Simulation summary

Within r2SCAN, a random solid solution of Hf₀.₂₅Sc₀.₇₅B₂ (P6/mmm, No. 191) is found to have a mean atomic volume of 10.0 A^3/atom.
A F atom occupying an O lattice site in Sr₄Bi₂O₉ (P2₁/c, No. 14) (position 4e, fractional coordinates 0.09, 0.21, 0.55, with the crystal's decomposition phases as atomic reservoirs) was studied in r2SCAN with HSE06 band edges, where its formation energy E_f of the defect with charge +1 for a Fermi level at the top of the valence band equals -1.38 eV.
Pt in an interstitial position in MgO was studied in DD-RSH-CAM (remark: further charges may be stable), where its emission FWHM at 300 K for electron capture in charge state +1 equals 0.84 eV.
A S atom occupying a P lattice site in ZnSnP₁₄ (Pnma, No. 62) (8d site (0.14, 0.05, 0.12)) was studied in r2SCAN with HSE06 band edges, where its transition level ε(+1/0) measured from the VBM equals 1.35 eV, its transition level ε(+1/0) measured down from the CBM equals 0.54 eV, its transition level ε(0/−1) measured from the VBM equals 1.48 eV and its transition level ε(0/−1) measured down from the CBM equals 0.41 eV.
Within r2SCAN, a (1 1 2) slab of EuSi₂ (I4₁/amd, No. 141) (Si termination above Eu) is found to have a workfunction of 3.84 eV.
An Ir atom occupying a Hf lattice site in o-HfO₂ (Pca2₁, No. 29) was studied in r2SCAN with HSE06 band edges (remark: further charges may be stable), where its emission FWHM at 300 K for electron capture in charge state 0 equals 0.63 eV.
A (1 0 0) slab of Bi₂Pt₂O₇ pyrochlore (a half-occupied layer of Bi₂Pt₂ termination above O) was studied in r2SCAN, where its surface relaxation Δz of the outer Bi atoms (relative to the slab center, outward positive) equals -0.26 Å and its surface relaxation Δz of the outer Pt atoms (relative to the slab center, outward positive) equals -0.79 Å.
Within r2SCAN+rVV10, a (1 0 0) slab of Ba₆Sn₂NF (Fm3̄m, No. 225) (Ba₄NF termination above BaSn₂) is found to have a workfunction of 2.65 eV.
A (101̄0) slab of Ti₆Sn₂O (P3̄m1, No. 164) (TiSn termination above 2 Ti) was studied in r2SCAN, where its workfunction equals 4.17 eV.
A (0 0 1) slab of LaY₃O₆ (C2, No. 5) (YO₂ termination above YO, from the bulk band edges) was studied in r2SCAN, where its ionization energy equals 4.96 eV.
Within r2SCAN, the (101) surface of YCu2Si2 (I4/mmm) (ending in half a plane of Y over Cu) is found to have a surface energy σ of 1.69 J/m2.
Antisite Al on the Li sublattice in LiAl(NH₂)₄ (P2₁/c, No. 14) was studied in r2SCAN+rVV10 with HSE06 band edges (remark: further charges may be stable), where its transition level ε(+2/+1) measured from the VBM equals 3.25 eV, its transition level ε(+2/+1) measured down from the CBM equals 1.76 eV, its transition level ε(+1/0) measured from the VBM equals 3.88 eV and its transition level ε(+1/0) measured down from the CBM equals 1.12 eV.
A (0 0 1) slab of BaAg₂CuV₂O₈ (P1̄, No. 2) (a half-occupied layer of Cu termination above O, O, Ag, O, V, O and Ba, from the bulk band edges) was studied in HSE06, where its electron affinity (EA) equals 3.57 eV.
Within r2SCAN with HSE06 band edges, H in an interstitial position in BaLa₂PtO₅ (P4/mbm, No. 127) is found to have a ZPL position for hole capture by a center of charge -1 of 2.11 eV, a dFC (hole capture, initial charge state -1) of 0.89 eV, an average vibrational quantum for hole capture by a center of charge -1 of 75 meV, a lower bound on the Huang–Rhys factor S for hole capture in charge state -1 of 11.9, a classical barrier for nonradiative hole capture in charge state -1 of 0.42 eV and a PL band maximum ħω_max for radiative capture of a VBM hole in charge state -1 of 1.22 eV.
Within r2SCAN, a (1 1 0) slab of Pt₃In₇ (Im3̄m, No. 229) (In termination above Pt) is found to have a workfunction of 4.02 eV.
Within r2SCAN, a random solid solution of AlGaN (75% Al) (P6₃mc, No. 186) is found to have an average Al–N nearest-neighbor distance of 1.89 Å and an average Ga–N nearest-neighbor distance of 1.94 Å.
A S vacancy defect in BaLaAuSeS₂ (Cmcm, No. 63) was studied in DD-RSH-CAM (remark: further charges may be stable), where its transition level ε(+2/0) measured from the VBM equals 1.11 eV and its transition level ε(+2/0) measured down from the CBM equals 1.61 eV.
Within HSE06, a Cl atom occupying a C lattice site in 4H-SiC (P6₃mc, No. 186) (2b site (1/3, 2/3, 0.44)) is found to have a ZPL position for hole capture by a center of charge +2 of 1.80 eV, a dFC (hole capture, initial charge state +2) of 0.44 eV, an average vibrational quantum for hole capture by a center of charge +2 of 71 meV, a lower bound on the Huang–Rhys factor S for hole capture in charge state +2 of 6.3, a classical barrier for nonradiative hole capture in charge state +2 of 1.04 eV and a PL band maximum ħω_max for radiative capture of a VBM hole in charge state +2 of 1.36 eV.
Antisite Nb on the Lu sublattice in tetragonal scheelite LuNbO₄ was studied in DD-RSH-CAM (remark: further charges may be stable), where its transition level ε(+2/+1) measured from the VBM equals 3.81 eV, its transition level ε(+2/+1) measured down from the CBM equals 2.66 eV, its transition level ε(+1/0) measured from the VBM equals 4.84 eV and its transition level ε(+1/0) measured down from the CBM equals 1.62 eV.
Within r2SCAN with HSE06 band edges, Bi vacancy in BiMg2O2(PO4) (Pnma) is found to have an emission FWHM at 300 K for electron capture in charge state -2 of 0.64 eV.
A Ga atom occupying a Zr lattice site neighboring a Hf atom occupying a Zr lattice site in baddeleyite (ZrO₂) was studied in r2SCAN, where its pairing energy (> 0 is attractive) for (Ga_Zr–Hf_Zr)× formed from Ga_Zr× + Hf_Zr× equals 0.01 eV and its pairing energy (> 0 is attractive) for (Ga_Zr–Hf_Zr)′ formed from Ga_Zr′ + Hf_Zr× equals 0.02 eV.
Within HSE06, a (101̄4) slab of MgCdSeS (R3m, No. 160) (Mg termination above S, from the bulk band edges) is found to have an ionization energy of 5.79 eV.
Within r2SCAN, a (0 0 1) slab of ζ-CoZn₁₃ (a half-occupied layer of Zn termination above Zn and Zn and, on the other side, a half-occupied layer of Zn termination above 2 Zn) is found to have an average surface energy of 1.10 J/m2 and a directionally averaged mean tensile surface stress f of 1.2 N/m.
Within r2SCAN with HSE06 band edges, a Si atom occupying an As lattice site in Ba₃(AsO₄)₂ (R3̄m, No. 166) (remark: further charges may be stable) is found to have a transition level ε(0/−1) measured from the VBM of 1.57 eV and a transition level ε(0/−1) measured down from the CBM of 4.71 eV.